Simulation summary

Compound	Symmetry	Case	Functional	Remark	Result
Al3Sc	Pm-3m	free-standing 1.73 nm diameter [100] nanowire, 56 atoms per repeat, as Al42Sc14, 300 K, current along the wire	DFT (r2SCAN)	not checked against measurements	ballistic conductance 10.3 G₀; ballistic electrical conductance divided by cross-section area 0.340 ×10¹⁵ S/m²; ratio of ballistic conductance per cross-sectional area to that of the bulk 0.585; ratio of electrical conductivity to that of the bulk for a common constant relaxation time 0.360
Ag	Fm3̄m, no. 225	free-standing [100] NW (diameter 0.57 nm), periodic cell of 6 atoms, current parallel to the wire, at 300 K	PBEsol + non-self-consistent spin-orbit coupling on rescaled r2SCAN geometries	not checked against measurements; very sensitive to the Fermi level	ballistic conductance for a Fermi level shift of -0.2 eV 1.40 G₀; ballistic conductance for a Fermi level shift of -0.1 eV 1.08 G₀; ballistic conductance for a Fermi level shift of +0.1 eV 2.97 G₀; ballistic conductance for a Fermi level shift of +0.2 eV 3.00 G₀